Relaxed structures from a DFT study of interstitial Si near the interface of Si4O5N2 on Si(001)

They can include metastable forms and reference structures, such as a clean host or a free molecule. Learned potentials proposed many of the starting structures, and made any amorphous part.

A periodic cell (H6N22O54Si155, charge +2), relaxed in HSE06:
237
Lattice="11.5491 0 0 0 11.5491 0 -0.5436 -0.5228 28.8671" pbc="T T T"
O 10.894 7.288 0.192
O 0.363 11.345 0.321
O 3.271 11.306 0.332
Si 10.275 11.403 0.539
Si 9.276 3.824 0.586
O 5.125 6.022 0.599
Si 4.911 11.24 0.621
Si 2.175 3.554 0.673
Si 4.548 7.531 0.66
Si 5.17 3.282 0.843
Si 9.447 7.442 1.02
Si 2.253 7.571 1.042
Si 1.818 11.34 1.129
Si 9.549 1.778 1.835
O 5.557 8.075 1.817
Si 5.45 5.238 2.04
Si 1.776 5.511 2.042
Si 9.537 9.568 1.985
Si 5.466 1.445 2.134
Si 1.824 1.815 2.241
Si 9.357 5.504 2.236
Si 5.519 9.657 2.279
Si 1.797 9.414 2.387
Si 7.566 1.708 3.263
Si 11.343 1.851 3.421
Si 11.385 5.546 3.432
Si 7.37 5.595 3.42
Si 7.598 9.646 3.392
Si 3.633 5.55 3.509
Si 11.325 9.444 3.527
Si 3.687 1.711 3.633
Si 3.677 9.555 3.732
Si 7.485 3.637 4.728
Si 7.489 7.602 4.695
Si 7.574 -0.074 4.817
Si 11.347 7.484 4.81
Si 11.359 11.44 4.783
Si 3.696 3.675 4.912
Si 11.371 3.695 4.864
Si 3.687 7.503 4.863
Si 3.639 11.433 5.049
Si 9.398 7.523 6.123
Si 1.744 3.675 6.23
Si 5.641 3.659 6.209
Si 9.404 3.693 6.154
Si 1.73 7.525 6.175
Si 5.632 7.541 6.163
Si 1.665 11.425 6.247
Si 5.656 11.411 6.216
Si 9.474 11.435 6.183
Si 5.649 5.62 7.531
Si 9.414 5.625 7.526
Si 1.711 9.463 7.521
Si 5.617 9.456 7.529
Si 9.448 9.468 7.488
Si 1.731 1.772 7.6
Si 5.631 1.754 7.582
Si 9.456 1.786 7.556
Si 1.747 5.623 7.563
Si 3.656 9.481 8.846
Si 3.689 1.746 8.905
Si 7.544 1.747 8.927
Si 11.37 1.771 8.936
Si 3.704 5.633 8.89
Si 7.53 5.631 8.931
Si 11.354 5.63 8.902
Si 7.542 9.464 8.874
Si 11.359 9.473 8.882
Si 3.702 3.682 10.228
Si 7.527 3.681 10.243
Si 3.674 7.589 10.234
Si -0.168 -0.172 10.28
Si 3.683 -0.184 10.252
Si -0.162 3.694 10.26
Si -0.164 7.579 10.254
Si 7.551 7.578 10.271
Si 7.518 11.357 10.272
Si 1.786 -0.201 11.634
Si 5.584 -0.156 11.64
Si 9.449 3.636 11.571
Si 1.789 3.663 11.592
Si 5.612 3.709 11.598
Si 1.76 7.548 11.63
Si 9.488 7.579 11.627
Si 5.598 7.698 11.585
Si 9.442 11.331 11.618
Si 9.533 5.573 12.843
Si 5.597 5.732 12.799
Si 9.379 1.713 12.933
Si 1.813 5.576 12.941
Si 1.783 1.738 12.971
Si 5.565 1.782 12.973
Si 1.826 9.45 13.048
Si 5.627 9.55 13.113
Si 9.471 9.47 13.069
Si 7.568 5.831 14.021
Si -0.221 1.533 14.201
Si 7.474 1.755 14.346
Si -0.143 5.413 14.259
Si 3.771 5.744 14.256
Si 3.68 1.83 14.397
Si -0.109 9.352 14.38
Si 3.707 9.517 14.521
Si 7.577 9.642 14.505
Si 7.274 3.911 15.227
Si -0.207 3.368 15.585
Si 3.748 3.863 15.629
Si -0.02 7.31 15.569
Si 7.629 7.571 15.601
Si -0.193 -0.271 15.738
Si 3.679 -0.03 15.838
Si 3.836 7.528 15.837
Si 7.556 0.039 16.008
H 9.925 3.085 16.221
Si 5.64 4.509 16.776
Si 9.593 7.101 16.812
Si 8.729 3.996 16.895
Si 1.853 6.814 16.898
Si 5.865 6.846 16.938
Si 1.657 0.353 17.015
Si 5.528 -0.024 17.324
Si 9.611 -0.012 17.328
Si 2.351 4.505 17.367
Si 1.043 2.644 17.458
N 9.441 5.411 17.47
O 8.17 2.822 17.898
O 5.399 10.106 18.199
O 9.342 10.224 18.23
O 5.922 3.964 18.334
O 1.531 7.558 18.313
O 10.194 1.088 18.448
N 5.517 1.341 18.464
O 6.388 7.003 18.486
N 9.861 7.678 18.461
Si 6.732 2.608 18.683
O 2.808 4.432 18.976
Si 9.801 6.055 19.023
N 0.684 2.684 19.199
Si 1.836 11.092 19.243
Si 9.381 9.063 19.345
O 3.606 8.469 19.532
Si 4.5 9.829 19.546
N 3.506 -0.273 19.586
O -0.336 5.505 19.578
Si 11.037 1.6 19.736
Si 2.025 8.095 19.735
Si 4.388 1.223 19.809
Si 7.205 7.094 19.888
N 7.867 8.699 20.026
N 1.358 9.633 20.035
Si 2.05 3.451 20.052
N 8.537 5.956 20.135
O 0.454 0.253 20.23
O 7.256 2.324 20.169
N 3.226 2.321 20.608
O 10.304 9.635 20.624
O 1.487 7.032 20.848
O 5.461 9.676 20.82
O 7.531 -0.287 20.889
H 6.183 6.885 20.913
O 10.14 1.984 21.008
Si 0.465 5.746 20.979
Si 7.057 9.73 21.118
Si 0.168 10.278 21.056
O 1.393 4.407 21.215
N 5.237 1.107 21.338
Si 6.927 1.175 21.288
Si 9.025 5.614 21.751
O 8.791 4.046 22.035
H 2.877 0.306 22.143
Si 3.745 1.481 22.114
N 10.725 5.941 22.096
Si 9.228 2.525 22.284
O 7.86 1.672 22.509
O 8.017 6.566 22.58
O 7.346 9.186 22.615
O 0.504 10.575 22.59
Si 7.19 7.737 23.338
O 5.596 7.406 23.358
O 3.84 2.006 23.639
O 10.099 2.371 23.609
H 1.25 4.763 23.746
Si 10.905 6.142 23.802
O 10.698 7.712 24.156
Si 0.964 10.915 24.18
N 0.813 5.445 24.349
O 3.198 8.056 24.313
O 2.462 -0.065 24.409
H 7.083 4.26 24.447
O 9.58 5.468 24.46
O -0.003 0.536 24.683
Si 4.676 7.486 24.692
N 7.778 7.701 24.937
Si 3.535 1.035 24.956
Si 10.433 1.649 25.016
N 0.836 9.451 25.034
N 7.083 4.914 25.213
O 4.878 0.269 25.419
O 4.589 6.009 25.382
Si 8.347 6.051 25.352
Si 10.866 8.752 25.391
Si 2.165 8.487 25.506
O 9.754 9.908 25.486
O 9.164 0.905 25.675
N 5.33 8.605 25.82
O 10.957 2.791 26.007
Si 1.327 5.546 25.996
Si 7.009 8.81 26.044
N 7.227 10.533 26.033
O 3.002 1.962 26.157
Si 5.707 5.131 26.199
O 1.782 7.08 26.208
Si 8.848 10.993 26.3
O 2.459 4.476 26.42
O 2.911 9.386 26.607
Si 5.886 -0.097 26.66
N 5.071 3.663 26.82
O 10.894 7.937 26.777
Si 3.378 3.292 27.046
N -0.021 5.262 27.028
N 8.865 6.173 26.958
Si 4.392 9.094 27.164
O 6.437 1.279 27.309
Si -0.423 3.623 27.378
O 6.282 6.029 27.433
Si 10.449 6.525 27.459
O 7.415 8.373 27.557
Si 6.05 2.733 27.947
N 5.044 10.524 27.874
O 9.164 10.979 27.887
Si 7.611 6.797 27.962
O 0.701 2.842 28.219
O 4.291 7.888 28.215
O 9.866 3.602 28.349
O 7.412 3.402 28.495
H 1.201 7.277 28.547
N 3.166 2.985 28.752

A periodic cell (H6N22O54Si155, charge +1, net moment 1 μB), relaxed in HSE06:
237
Lattice="11.5491 0 0 0 11.5491 0 -0.5436 -0.5228 28.8671" pbc="T T T"
O 10.895 7.308 0.19
O 0.356 11.345 0.316
O 3.266 11.306 0.325
Si 10.267 11.408 0.532
Si 9.275 3.834 0.594
O 5.116 6.028 0.595
Si 4.906 11.243 0.616
Si 2.175 3.555 0.652
Si 4.54 7.538 0.654
Si 5.173 3.288 0.836
Si 9.446 7.451 1.018
Si 2.245 7.578 1.039
Si 1.812 11.342 1.124
Si 9.541 1.783 1.832
O 5.552 8.082 1.808
Si 5.441 5.245 2.038
Si 1.766 5.513 2.029
Si 9.526 9.576 1.985
Si 5.459 1.45 2.127
Si 1.815 1.821 2.227
Si 9.343 5.515 2.24
Si 5.51 9.662 2.278
Si 1.787 9.419 2.388
Si 7.557 1.712 3.263
Si 11.337 1.854 3.416
Si 7.357 5.605 3.424
Si 11.377 5.551 3.428
Si 7.586 9.651 3.396
Si 3.62 5.554 3.503
Si 11.314 9.45 3.528
Si 3.676 1.716 3.623
Si 3.668 9.558 3.732
Si 7.473 3.643 4.728
Si 7.473 7.609 4.705
Si 7.561 -0.068 4.822
Si 11.334 7.488 4.812
Si 11.348 11.446 4.784
Si 3.682 3.677 4.905
Si 11.361 3.698 4.857
Si 3.673 7.505 4.863
Si 3.626 11.44 5.045
Si 9.386 7.526 6.131
Si 9.462 -0.107 6.187
Si 1.731 3.678 6.226
Si 5.623 3.662 6.206
Si 9.395 3.696 6.151
Si 1.716 7.528 6.178
Si 5.613 7.545 6.173
Si 1.654 11.431 6.247
Si 5.638 11.42 6.22
Si 5.63 5.616 7.536
Si 9.403 5.621 7.529
Si 1.695 9.47 7.521
Si 5.591 9.466 7.536
Si 9.433 9.475 7.496
Si 1.716 1.779 7.602
Si 5.612 1.764 7.587
Si 9.444 1.794 7.559
Si 1.731 5.623 7.564
Si 3.669 1.755 8.914
Si 7.528 1.76 8.927
Si 11.357 1.78 8.944
Si 3.684 5.63 8.897
Si 7.515 5.617 8.929
Si 11.343 5.627 8.909
Si 3.629 9.493 8.861
Si 7.519 9.471 8.876
Si 11.348 9.48 8.888
Si 3.676 3.684 10.248
Si 3.65 7.589 10.234
Si 7.534 7.568 10.25
Si -0.182 -0.163 10.288
Si 3.648 -0.167 10.271
Si 7.494 -0.177 10.267
Si -0.177 3.696 10.28
Si 7.512 3.679 10.268
Si -0.174 7.58 10.254
Si 9.419 -0.21 11.608
Si 5.561 -0.135 11.639
Si 9.437 3.635 11.599
Si 1.768 3.667 11.626
Si 5.585 3.707 11.619
Si 1.744 7.543 11.642
Si 9.465 7.567 11.604
Si 5.587 7.681 11.563
Si 1.753 -0.169 11.672
Si 5.571 5.736 12.812
Si 9.528 5.589 12.854
Si 9.368 1.695 12.953
Si 1.722 1.764 13.046
Si 5.517 1.785 13.008
Si 1.777 5.58 12.978
Si 1.816 9.454 13.047
Si 9.447 9.46 13.028
Si 5.644 9.542 13.061
Si 7.549 5.827 14.016
Si 11.271 1.586 14.306
Si 7.447 1.784 14.341
Si -0.176 5.383 14.301
Si 3.748 5.747 14.282
Si -0.146 9.337 14.341
Si 3.632 1.85 14.461
Si 3.749 9.508 14.463
Si 7.572 9.64 14.481
Si 7.292 3.929 15.254
Si -0.042 7.322 15.56
Si 7.622 7.577 15.587
Si 10.944 3.414 15.69
Si 3.732 3.893 15.698
Si -0.214 11.229 15.726
Si 3.73 -0.089 15.816
Si 3.85 7.568 15.828
Si 7.576 0.042 15.973
Si 8.938 3.912 16.767
Si 5.668 4.508 16.783
Si 9.576 7.099 16.812
H 1.632 1.743 16.939
Si 5.87 6.848 16.937
Si 1.857 6.946 16.899
Si 1.729 11.227 16.979
Si 5.573 -0.05 17.307
Si 9.617 -0.029 17.319
Si 0.858 2.979 17.413
Si 2.326 4.669 17.379
N 9.386 5.438 17.462
O 8.233 2.766 17.784
O 5.453 10.088 18.201
O 9.303 10.231 18.243
O 5.996 3.954 18.33
O 1.51 7.657 18.331
O 10.231 1.063 18.425
N 5.564 1.336 18.422
O 6.387 7.025 18.49
N 9.867 7.684 18.461
Si 6.824 2.591 18.605
O 2.821 4.451 18.972
Si 9.789 6.049 18.997
N 0.708 2.688 19.157
Si 9.392 9.062 19.345
Si 1.888 11.021 19.257
O 3.636 8.462 19.536
Si 4.537 9.821 19.536
N 3.557 -0.273 19.572
O -0.346 5.496 19.569
Si 11.084 1.584 19.695
Si 4.431 1.231 19.763
Si 2.052 8.101 19.768
Si 7.214 7.09 19.884
Si 2.068 3.442 20.021
N 7.888 8.687 20.045
O 7.354 2.283 20.093
N 8.543 5.956 20.136
O 0.487 0.24 20.209
N 1.432 9.626 20.179
N 3.25 2.315 20.576
O 10.332 9.646 20.612
O 1.525 6.985 20.836
O 5.482 9.675 20.828
O 7.566 -0.302 20.889
H 6.198 6.879 20.917
O 10.195 1.975 20.982
Si 0.475 5.723 20.957
Si 7.077 9.723 21.121
Si 0.179 10.3 21.081
Si 6.98 1.178 21.236
O 1.39 4.376 21.2
N 5.29 1.146 21.292
Si 9.044 5.613 21.736
O 8.839 4.041 22.025
H 2.956 0.286 22.122
Si 3.792 1.484 22.072
N 10.744 5.944 22.089
Si 9.277 2.515 22.248
O 7.9 1.677 22.469
O 8.036 6.548 22.596
O 7.361 9.182 22.624
O 0.447 10.648 22.623
Si 7.206 7.728 23.332
O 5.61 7.399 23.357
O 3.872 2.007 23.606
O 10.135 2.345 23.586
H 1.304 4.82 23.727
Si 10.92 6.148 23.791
O 10.709 7.72 24.148
Si 0.959 10.945 24.194
O 3.207 8.056 24.307
O 2.465 -0.044 24.392
H 7.094 4.272 24.439
N 0.824 5.452 24.351
O 9.605 5.474 24.472
Si 4.685 7.487 24.685
O 0.02 0.557 24.771
Si 3.548 1.051 24.925
N 7.787 7.701 24.936
Si 10.427 1.663 25.018
N 0.843 9.464 25.026
N 7.099 4.915 25.214
Si 8.363 6.056 25.349
O 4.879 0.275 25.412
O 4.6 6.009 25.377
Si 10.873 8.762 25.379
Si 2.171 8.498 25.495
O 9.758 9.917 25.476
O 9.149 0.914 25.658
N 5.336 8.605 25.816
O 10.9 2.827 26.01
Si 1.335 5.56 25.995
Si 7.015 8.811 26.037
N 7.228 10.535 26.027
O 3.014 1.985 26.122
Si 5.72 5.135 26.194
O 1.788 7.095 26.207
Si 8.848 11.001 26.287
O 2.47 4.495 26.423
O 2.919 9.399 26.593
Si 5.885 -0.095 26.652
N 5.081 3.669 26.815
O 10.895 7.952 26.77
Si 3.387 3.301 27.032
N -0.012 5.279 27.03
N 8.872 6.179 26.96
Si 4.395 9.097 27.156
O 6.435 1.28 27.306
Si -0.427 3.644 27.38
O 6.288 6.032 27.432
Si 10.455 6.541 27.457
O 7.418 8.379 27.553
Si 6.058 2.737 27.941
N 5.045 10.527 27.869
O 9.164 10.99 27.876
Si 7.615 6.803 27.959
O 0.711 2.847 28.188
O 4.284 7.891 28.206
O 9.892 3.636 28.391
O 7.43 3.399 28.474
H 1.196 7.29 28.545
N 3.171 2.983 28.737

A periodic cell (H6N22O54Si155), relaxed in HSE06:
237
Lattice="11.5491 0 0 0 11.5491 0 -0.5436 -0.5228 28.8671" pbc="T T T"
O 10.89 7.321 0.142
O 0.389 11.344 0.337
O 3.294 11.306 0.351
Si 9.284 3.828 0.553
O 5.147 6.037 0.603
Si 4.936 11.256 0.63
Si 10.3 11.366 0.574
Si 4.573 7.548 0.659
Si 5.167 3.304 0.84
Si 2.205 3.606 0.759
Si 9.459 7.453 0.997
Si 2.283 7.581 1.056
Si 1.843 11.351 1.147
Si 9.587 1.778 1.811
O 5.605 8.09 1.795
Si 5.486 5.251 2.041
Si 9.579 9.549 2.021
Si 5.497 1.463 2.123
Si 1.829 5.546 2.107
Si 9.406 5.507 2.208
Si 1.867 1.82 2.265
Si 5.563 9.666 2.279
Si 1.834 9.421 2.403
Si 7.611 1.705 3.242
Si 11.375 1.838 3.419
Si 11.415 5.546 3.445
Si 7.424 5.589 3.404
Si 7.636 9.635 3.404
Si 3.699 5.565 3.541
Si 3.734 1.701 3.642
Si 11.369 9.424 3.551
Si 3.726 9.548 3.736
Si 7.542 3.626 4.707
Si 7.542 7.587 4.697
Si 7.629 -0.073 4.808
Si 11.396 7.47 4.836
Si 11.406 11.427 4.792
Si 3.751 3.665 4.912
Si 11.411 3.679 4.857
Si 3.752 7.508 4.889
Si 3.696 11.423 5.054
Si 9.452 3.671 6.149
Si 9.444 7.506 6.138
Si 5.705 3.638 6.189
Si 1.791 3.652 6.214
Si 1.788 7.503 6.189
Si 5.701 7.531 6.179
Si 1.722 11.403 6.25
Si 5.719 11.406 6.207
Si 9.521 11.42 6.187
Si 5.72 5.584 7.514
Si 9.469 5.594 7.524
Si 1.783 9.441 7.531
Si 5.702 9.462 7.525
Si 9.502 9.453 7.498
Si 5.699 1.744 7.571
Si 1.788 1.755 7.592
Si 9.511 1.768 7.558
Si 1.803 5.586 7.557
Si 3.749 9.462 8.841
Si -0.119 1.747 8.932
Si 3.755 1.73 8.883
Si 7.602 1.729 8.929
Si -0.137 5.588 8.896
Si 3.775 5.572 8.857
Si 7.589 5.584 8.926
Si -0.125 9.448 8.879
Si 7.605 9.459 8.897
Si 3.77 3.643 10.229
Si -0.097 7.541 10.232
Si 3.792 7.524 10.17
Si 7.603 7.536 10.241
Si 3.76 11.361 10.233
Si 7.592 3.645 10.263
Si -0.105 3.657 10.268
Si -0.093 11.352 10.275
Si 7.601 11.359 10.298
Si 1.888 7.514 11.524
Si 1.869 -0.199 11.617
Si 5.647 -0.181 11.636
Si 9.541 -0.201 11.642
Si 1.855 3.629 11.586
Si 5.672 3.642 11.616
Si 9.512 3.596 11.596
Si 9.53 7.547 11.576
Si 5.673 7.562 11.586
Si 9.591 5.569 12.809
Si 1.919 5.59 12.861
Si 5.701 5.615 12.886
Si 1.954 9.394 12.932
Si 1.837 1.72 12.994
Si 5.649 1.732 13.014
Si 9.519 1.703 13.024
Si 9.508 9.432 13.002
Si 5.643 9.457 13.014
Si -0.031 5.48 14.121
Si 7.692 5.614 14.117
Si 0.002 9.298 14.173
Si 3.808 5.635 14.274
Si -0.086 1.643 14.364
Si 7.569 1.654 14.38
Si 3.739 1.779 14.409
Si 7.546 9.524 14.379
Si 3.779 9.422 14.483
Si 7.697 3.707 15.468
Si 0.018 7.366 15.466
Si 7.631 7.503 15.522
Si 0.085 3.668 15.615
Si -0.102 11.112 15.567
Si 3.814 3.775 15.715
Si 3.676 -0.132 15.794
Si 3.844 7.435 15.83
Si 7.465 -0.189 15.93
Si 9.612 7.223 16.72
Si 9.639 4.004 16.753
Si 5.858 4.362 16.751
H 1.605 1.655 16.889
Si 5.894 6.738 16.887
Si 1.803 6.877 16.905
Si 1.657 0.16 16.976
Si 1.919 4.382 17.011
Si 9.58 11.193 16.977
N 9.471 5.593 17.345
Si 5.433 -0.111 17.36
O 10.258 1.085 17.379
O 7.994 1.846 18.098
O 1.413 7.796 18.22
O 5.152 10.058 18.244
Si 9.59 2.258 18.297
O 6.14 3.832 18.306
N 9.757 7.779 18.385
O 9.426 10.376 18.39
O 2.022 3.717 18.519
O 6.313 6.973 18.455
N 5.407 1.228 18.555
Si 6.652 2.386 18.788
Si 9.704 6.152 18.92
Si 1.687 -0.022 19.342
Si 9.299 9.082 19.365
O 11.085 5.511 19.465
Si 4.281 9.926 19.632
N 3.367 -0.149 19.729
Si 1.696 8.388 19.696
O 3.303 8.646 19.706
Si 7.117 7.15 19.848
Si 4.363 1.229 19.934
N 0.952 1.576 19.95
Si 1.891 3.091 20.012
N 7.71 8.787 19.951
N 1.026 10.005 19.984
N 8.476 6.028 20.091
Si 10.78 1.618 20.266
O 7.053 2.436 20.347
N 3.407 2.543 20.63
O 10.502 0.099 20.741
O 1.227 7.161 20.713
Si 0.372 5.739 20.832
O 10.207 9.162 20.754
O 5.33 9.742 20.839
O 7.433 -0.207 20.922
O 1.279 4.35 20.934
H 6.112 6.922 20.889
Si 6.932 9.808 21.08
Si -0.232 10.301 21.119
Si 6.845 1.227 21.429
N 5.164 1.062 21.509
O 10.257 2.537 21.494
Si 8.94 5.694 21.717
N 10.672 5.872 22.039
H 2.622 0.688 22.18
Si 3.705 1.671 22.172
O 8.463 4.235 22.245
O 8.039 6.762 22.531
O 7.812 1.727 22.626
Si 9.064 2.773 22.569
O 7.245 9.298 22.596
O 0.426 10.494 22.604
Si 7.157 7.851 23.313
O 5.574 7.451 23.364
O 3.825 2.124 23.73
Si 10.888 6.187 23.722
H 1.127 4.695 23.759
O 9.758 2.652 24.002
O 10.742 7.773 24.061
Si 0.878 10.97 24.121
H 6.989 4.448 24.33
N 0.786 5.473 24.306
O 3.169 8.128 24.315
O 2.366 0.033 24.414
O -0.141 0.615 24.508
O 9.567 5.585 24.455
Si 4.642 7.542 24.683
N 7.756 7.785 24.918
Si 3.477 1.087 24.976
Si 10.395 1.705 25.126
N 0.801 9.539 25.067
N 7.045 4.993 25.177
Si 8.313 6.131 25.32
Si 10.843 8.785 25.329
O 4.812 0.284 25.432
O 4.546 6.065 25.385
Si 2.124 8.551 25.502
O 9.717 9.931 25.462
N 5.302 8.653 25.818
O 9.224 0.928 25.915
Si 1.294 5.579 25.956
Si 6.979 8.857 26.042
N 7.211 10.58 26.044
O -0.387 2.717 26.102
O 2.973 1.982 26.219
Si 5.678 5.185 26.181
O 1.735 7.12 26.165
O 2.423 4.51 26.418
Si 8.845 10.976 26.359
Si 5.855 -0.059 26.649
O 2.88 9.41 26.631
O 10.85 7.939 26.7
N 5.046 3.715 26.814
N 8.821 6.208 26.936
N -0.042 5.283 27.006
Si 3.354 3.338 27.056
Si 4.369 9.127 27.167
O 6.404 1.323 27.288
Si -0.4 3.651 27.41
O 6.255 6.059 27.432
Si 10.416 6.543 27.408
O 7.377 8.404 27.555
Si 6.023 2.773 27.934
N 5.037 10.551 27.875
O 9.147 10.823 27.941
Si 7.586 6.829 27.953
O 9.79 3.609 28.236
O 4.285 7.914 28.215
O 0.643 2.935 28.387
O 7.374 3.423 28.531
H 1.213 7.252 28.562
N 3.156 3.038 28.769

A periodic cell (H6N22O54Si155, charge -1, net moment 1 μB), relaxed in HSE06:
237
Lattice="11.5491 0 0 0 11.5491 0 -0.5436 -0.5228 28.8671" pbc="T T T"
O 10.881 7.292 0.162
O 0.366 11.348 0.363
O 3.276 11.312 0.355
Si 9.283 3.813 0.54
O 5.126 6.036 0.61
Si 4.92 11.251 0.632
Si 10.28 11.329 0.635
Si 4.558 7.548 0.665
Si 5.163 3.296 0.839
Si 2.213 3.604 0.772
Si 9.444 7.444 1.003
Si 2.269 7.595 1.066
Si 1.828 11.359 1.161
Si 9.57 1.777 1.817
O 5.583 8.092 1.806
Si 5.467 5.249 2.047
Si 5.482 1.462 2.131
Si 1.822 5.554 2.111
Si 9.567 9.527 2.065
Si 9.39 5.496 2.204
Si 1.857 1.829 2.282
Si 5.544 9.669 2.285
Si 1.818 9.432 2.419
Si 7.592 1.726 3.25
Si 11.356 1.859 3.423
Si 7.407 5.6 3.405
Si 11.398 5.56 3.445
Si 7.612 9.646 3.421
Si 3.684 5.583 3.552
Si 11.359 9.432 3.579
Si 3.723 1.721 3.657
Si 3.711 9.57 3.749
Si 7.512 3.65 4.721
Si 7.516 7.601 4.706
Si 7.605 -0.05 4.811
Si 11.376 11.453 4.794
Si 3.726 3.689 4.927
Si 11.384 3.702 4.865
Si 3.73 7.53 4.9
Si 11.375 7.48 4.852
Si 3.674 11.447 5.067
Si 9.417 7.537 6.147
Si 1.687 -0.106 6.246
Si 5.699 -0.104 6.213
Si 9.491 -0.093 6.194
Si 1.761 3.687 6.225
Si 5.677 3.68 6.21
Si 9.422 3.707 6.159
Si 1.764 7.534 6.2
Si 5.677 7.566 6.191
Si 5.685 5.632 7.538
Si 9.434 5.632 7.538
Si 1.738 9.489 7.526
Si 5.673 9.507 7.53
Si 9.465 9.493 7.504
Si 1.747 1.789 7.597
Si 5.67 1.781 7.583
Si 9.475 1.805 7.567
Si 1.77 5.625 7.569
Si 3.704 9.541 8.822
Si -0.158 1.795 8.944
Si 3.716 1.772 8.878
Si 7.569 1.777 8.946
Si 3.733 5.637 8.876
Si 7.557 5.641 8.948
Si 11.377 5.641 8.907
Si -0.166 9.504 8.884
Si 7.571 9.511 8.909
Si 3.713 -0.13 10.247
Si 3.727 3.686 10.212
Si -0.147 7.603 10.239
Si 3.722 7.627 10.155
Si -0.141 -0.145 10.291
Si 7.56 -0.14 10.318
Si -0.145 3.712 10.275
Si 7.554 3.7 10.277
Si 7.564 7.599 10.265
Si 1.83 7.629 11.531
Si 1.818 -0.127 11.634
Si 1.825 3.689 11.577
Si 5.614 3.685 11.604
Si 9.477 3.669 11.61
Si 9.496 7.625 11.607
Si 5.596 7.664 11.558
Si 5.598 -0.123 11.654
Si 9.496 -0.141 11.669
Si 9.543 5.644 12.831
Si 1.897 5.678 12.803
Si 5.571 5.697 12.796
Si 1.782 1.796 13.005
Si 5.614 1.793 13.034
Si 9.473 1.778 13.034
Si 1.86 9.493 12.99
Si 5.599 9.521 13.041
Si 9.473 9.506 13.055
Si 7.533 5.723 13.994
Si -0.014 5.589 14.079
Si 3.74 5.696 14.267
Si -0.068 9.496 14.309
Si 7.542 1.729 14.406
Si -0.144 1.773 14.386
Si 3.687 1.824 14.412
Si 7.507 9.607 14.416
Si 3.718 9.469 14.495
Si 7.527 3.858 15.363
Si 0 7.464 15.447
Si 7.549 7.537 15.478
Si -0.053 3.789 15.61
Si -0.213 -0.187 15.717
Si 3.689 3.826 15.703
Si 3.65 -0.092 15.8
Si 3.785 7.478 15.853
Si 7.529 -0.111 15.968
Si 9.473 4.657 16.359
Si 9.554 7.038 16.53
Si 5.722 4.415 16.741
Si 5.849 6.764 16.896
Si 1.735 6.876 16.921
Si 1.661 0.206 17.042
H 1.674 1.703 17.05
Si 1.799 4.377 17.051
Si 5.469 -0.102 17.3
Si 9.565 -0.145 17.254
O 7.873 2.149 17.733
Si 9.508 2.439 17.977
N 9.389 4.261 18.033
O 5.222 10.041 18.168
O 9.616 9.982 18.183
O 5.942 3.875 18.304
N 9.587 7.26 18.267
O 1.371 7.753 18.268
N 5.429 1.227 18.49
O 1.957 3.665 18.548
O 6.318 6.87 18.469
Si 6.624 2.459 18.673
Si 9.646 5.655 18.963
Si 9.399 8.738 19.201
Si 1.766 -0.102 19.401
O 9.954 2.2 19.534
O 11.165 5.49 19.52
O 3.4 8.565 19.616
Si 4.374 9.857 19.561
N 3.461 -0.224 19.707
Si 1.794 8.305 19.723
Si 7.172 7.018 19.842
Si 4.426 1.181 19.884
N 7.819 8.636 19.873
Si 1.92 3.024 20.049
N 1.041 1.458 20.076
N 1.163 9.913 20.053
O 7.138 2.354 20.199
N 8.469 5.872 20.19
Si 10.93 1.437 20.537
N 3.465 2.477 20.614
O 10.37 8.883 20.569
O 10.537 -0.12 20.679
O 5.441 9.632 20.748
O 7.513 -0.312 20.784
O 1.362 7.077 20.764
Si 0.437 5.691 20.874
H 6.168 6.882 20.904
O 1.329 4.277 20.999
Si 7.049 9.694 20.968
Si -0.193 10.097 21.074
Si 6.95 1.143 21.279
N 5.27 1.013 21.438
Si 8.985 5.567 21.775
O 10.558 2.16 21.945
Si 3.81 1.581 22.132
N 10.721 5.833 22.078
H 2.787 0.535 22.153
O 8.663 4.05 22.239
O 7.906 1.579 22.506
O 7.355 9.172 22.493
O 8.027 6.565 22.633
O 0.373 10.365 22.611
Si 9.17 2.587 22.672
Si 7.181 7.772 23.284
O 5.578 7.454 23.353
O 3.875 2.048 23.695
Si 10.914 6.149 23.75
H 1.22 4.734 23.759
O 10.733 7.734 24.098
Si 0.841 10.914 24.102
O 9.542 2.537 24.226
N 0.818 5.457 24.339
O 3.167 8.101 24.323
O 2.321 0.019 24.39
H 7.042 4.353 24.385
O -0.198 0.543 24.51
O 9.609 5.529 24.502
Si 4.65 7.526 24.674
Si 3.468 1.043 24.945
N 7.755 7.75 24.907
N 0.798 9.504 25.088
Si 10.392 1.626 25.229
N 7.063 4.957 25.192
Si 8.33 6.1 25.317
O 4.789 0.227 25.433
O 4.566 6.047 25.374
Si 10.848 8.744 25.363
Si 2.128 8.527 25.516
O 9.707 9.871 25.524
N 5.301 8.638 25.812
Si 1.31 5.563 25.984
Si 6.981 8.831 26.022
O -0.319 2.674 26.113
N 7.216 10.559 26.052
O 9.326 0.849 26.153
O 2.982 1.965 26.183
Si 5.688 5.162 26.179
O 1.763 7.099 26.204
O 2.435 4.491 26.436
Si 8.847 10.898 26.452
Si 5.848 -0.086 26.645
O 2.888 9.401 26.631
O 10.881 7.904 26.736
N 5.049 3.693 26.809
N 8.826 6.196 26.941
Si 3.361 3.307 27.046
N -0.032 5.257 27.026
Si 4.375 9.111 27.167
O 6.39 1.304 27.276
Si -0.389 3.621 27.413
O 6.255 6.033 27.437
Si 10.419 6.512 27.429
O 7.365 8.38 27.54
Si 6.02 2.752 27.93
Si 7.584 6.813 27.948
N 5.034 10.536 27.883
O 9.079 10.664 28.034
O 9.779 3.577 28.207
O 4.287 7.898 28.214
O 0.626 2.916 28.426
O 7.369 3.404 28.526
H 1.192 7.276 28.577
N 3.153 3.014 28.761
